Simulation summary

formula  space group  system  experiment  theory  remark  result
InTi3N2 (10-12)  P63/mmc  -  -  r²SCAN  -  surface energy 1.7 J/m²
Ca2GaSbO6  R-3  -  -  r2SCAN+rVV10  -  volume 11 Å³ per atom
LiNbO3-type ZnSnO3  R3c  -  band gap 3.4 eV  HSE06  -  calculated band gap 3.1 eV
VS  C2/m  -  VS (phase not stated): density 4.89 g/cm³ (specific gravity)  r2SCAN+rVV10  -  density 4.35 g/cm³; energy above competing phases 99 meV/atom; cohesive energy 5.24 eV/atom
NaMoSeS  P-1  -  -  r²SCAN  -  volume 19 Å³ per atom
ordered Hf0.5Ti0.5Ru2Ge (01-18)  R-3m  -  -  r²SCAN  -  surface energy 2.3 J/m²
Ge4SiS6  Cc  -  -  HSE06  -  calculated least direct gap 2.33 eV; calculated band gap with spin-orbit coupling 2.15 eV
Ta2V3Si (11-20)  P63/mmc  -  -  PET-MAD, on structures that it relaxed and DFT didn't  on (11−20), with the saddle 0.03 eV below the gas  barrier to splitting gaseous CH4 by a learned potential, which relaxed the structures 0.00 eV
TlMoReO7  Cmc21  -  -  r2SCAN+U+rVV10  -  density 6.82 g/cm³; energy above competing phases 13 meV/atom
HfTaN3  I4/m  without spin polarization  -  r²SCAN  -  density 9.67 g/cm³; cohesive energy 7.17 eV/atom
RbKPbSnBr2Cl4  P21/m  -  -  r2SCAN+rVV10  -  formation energy -1.6 eV per atom
Ni6PtO8  Fm-3m  -  -  r2SCAN+U  -  density 7.51 g/cm³; energy above competing phases 14 meV/atom
GeSb4Se7  P-3m1  -  -  the study of doping limits (r2SCAN+rVV10, against HSE06's band edges)  -  n-type doping limit below the conduction-band bottom 0.42 eV; p-type doping limit above the valence-band top 0.07 eV
Zr5TiN4  Cm  interstitial H  -  r²SCAN  -  binding energy of one added H atom 0.58 eV; volume that one added H atom takes up 0.1 Å³; change of the cell's net moment with one H atom added 0.00 μB
Ga5Cr7O17  Cmcm  -  -  r2SCAN+U  -  volume 12 Å³ per atom
SrLaTe2  P4/mmm  -  -  r2SCAN+rVV10  -  bulk modulus 48 GPa
AuInO2  Cmcm  -  -  r²SCAN  -  bulk modulus 133 GPa
CsAgTe (3-1-21)  R-3  -  -  r2SCAN+rVV10  perhaps lowered by a distortion  surface energy 0.3 J/m²
Li2Sc2ThZr4N8  P-3m1  -  -  r²SCAN  -  density 6.66 g/cm³; cohesive energy 6.35 eV/atom; states at Fermi level 0.164 per eV per atom
ScTiO3 (01-12)  R-3  -  -  r2SCAN+U  -  adsorption energy of H2O on a metal or metalloid ion -1.28 eV; adsorption energy of CO on a metal or metalloid ion -0.92 eV; adsorption energy of CO on a metal or metalloid ion less that of H2O 0.36 eV
PbB4O7  Pmn21  -  -  DD-RSH-CAM with spin-orbit coupling  -  calculated excess of the least direct gap over the band gap by DD-RSH-CAM 0.64 eV
Ag16Cd7PdSi8Se24S8  Cm  -  -  r²SCAN  -  holes' distance to the next band at their edge 0.17 eV; holes' least distance to the next band, among the states near their edge 0.07 eV; distance from the holes' edge to the other spin's 0.00 eV
CoRuGa2 (1 1 0)  Fm-3m  -  -  r²SCAN  on (110), O next to Co, H to Ru  barrier to splitting gaseous H2O in r2SCAN 0.50 eV; barrier to splitting adsorbed H2O in r2SCAN 0.93 eV; transition-state energy for splitting H2O in r2SCAN 0.5 eV
KCa15Sb8  P4mm  -  -  r2SCAN+rVV10  -  density 3.53 g/cm³; energy above competing phases 40 meV/atom; cohesive energy 3.38 eV/atom; states at Fermi level 0.12 per eV per atom